Simulation summary

With r2SCAN, against HSE06's band edges, we obtain for Cu on Mg's site in Mg2Zn2TeS3 in P-4m2 a height of Cu's acceptor level above the valence-band top of 1.10 eV and a defect's deepest level, from the nearer band edge of 1.10 eV.